At the r²SCAN+rVV10 level, hexagonal YCu₅(0001) on rhombohedral InF₃(0001) shows a shortest interfacial contact distance of 2.16 Å and an interfacial dipole shift of -0.776 eV.
At the r²SCAN+rVV10 level, cubic SrF₂(110) on tetragonal AlInAs₂(112) [zincblende (110)], lattice match 2 shows a work of separation (WoS) of 0.923 J m⁻², a shortest interfacial contact distance of 1.77 Å and an interfacial dipole shift of -2.42 eV.
According to r²SCAN+rVV10 with HSE06 band edges, Fm-3m Li2Te(110) on Pm-3m Ca3PN(110) has a valence band offset ΔEv (positive if lower in Ca₃PN) of -1.72 eV and a conduction band offset ΔEc (positive if lower in Ca₃PN) of -0.419 eV.
According to r²SCAN+rVV10 with HSE06 band edges, P63mc GaN(11-20) on Pnma Ca2GeO4(010) has a valence band offset ΔEv (positive if lower in Ca₂GeO₄) of 1.37 eV and a conduction band offset ΔEc (positive if lower in Ca₂GeO₄) of -0.879 eV.
At the r²SCAN+rVV10 with HSE06 band edges level, the cubic NaF(100)/orthorhombic CaSc₂O₄(100) interface, lattice match 2 shows a valence band offset ΔEv (positive if lower in CaSc₂O₄) of -3.09 eV and a conduction band offset ΔEc (positive if lower in CaSc₂O₄) of 0.550 eV.
According to HSE06 + SOC, In0.375Ga0.625As/In0.625Al0.375P on In0.25Ga0.75As(001) has a valence band offset ΔEv (positive if lower in In₀.₆₂₅Al₀.₃₇₅P) of 0.680 eV and a theoretical band gap of In₀.₃₇₅Ga₀.₆₂₅As of 0.770 eV.
At the r²SCAN+rVV10 level, bcc K(100) on rock-salt KF(100) shows a shortest interfacial contact distance of 2.71 Å and an interfacial dipole shift of 1.26 eV.
According to r²SCAN+rVV10 with HSE06 band edges, tetragonal MoSi₂(001)/tetragonal GeO₂(100), lattice match 2 (remark: this method failed a lab check: a barrier's change between two metals on one substrate) has a Schottky barrier to the conduction band of -0.280 eV and a Schottky barrier to the valence band of 4.03 eV.
At the r²SCAN level, Mg₇Zn₈In₅N₅S₁₅ (space group Pmc2₁, no. 26) shows a ρ_calc of 3.90 g cm⁻³, an energy relative to competing phases of 48 meV atom⁻¹ and an E_coh per atom of 3.56 eV per atom.
At the r²SCAN+rVV10 level, hexagonal CdS(11-20) on monoclinic ScTaO₄(010) shows a work of separation (WoS) of 0.882 J m⁻², a shortest interfacial contact distance of 2.29 Å and an interfacial dipole shift of 0.335 eV.
At the r²SCAN level, Zr₂Te (space group P-62m, no. 189) (remark: the magnetic order is undecided) shows a magnetic moment of 0.1 μB/atom.
According to r²SCAN+rVV10, P-3m1 MgCl2(0001) on Fm-3m Rb2PtCl6(111) has a work of separation (WoS) of 0.206 J m⁻², a shortest interfacial contact distance of 3.63 Å and an interfacial dipole shift of -0.0854 eV.
According to r²SCAN+rVV10 with HSE06 band edges, the cubic Xe(100)/sillenite Bi₁₂SiO₂₀(100) interface has a valence band offset ΔEv (positive if lower in Bi₁₂SiO₂₀) of -1.52 eV and a conduction band offset ΔEc (positive if lower in Bi₁₂SiO₂₀) of 2.07 eV.
According to r²SCAN with HSE06 band edges, Ru on amorphous ZrO2 (remark: a learned potential made the glass; doubtful) has a Schottky barrier to the valence band of 3.50 eV.
At the r²SCAN+rVV10 with HSE06 band edges level, the tetragonal MgF₂(110)/fluorite-type HgF₂(111) interface shows a valence band offset ΔEv (positive if lower in HgF₂) of -1.96 eV and a conduction band offset ΔEc (positive if lower in HgF₂) of 5.18 eV.
According to HSE06 + SOC, the interface of InₓGa₁₋ₓAs (x = 0.8125) with InₓGa₁₋ₓAs (x = 0.25), pseudomorphic on InP(001) has a conduction band offset ΔEc (positive if lower in In₀.₈₁₂₅Ga₀.₁₈₇₅As) of 0.187 eV, a valence band offset ΔEv (positive if lower in In₀.₂₅Ga₀.₇₅As) of 0.000515 eV, a theoretical band gap of In₀.₈₁₂₅Ga₀.₁₈₇₅As of 0.421 eV and a theoretical band gap of In₀.₂₅Ga₀.₇₅As of 0.609 eV.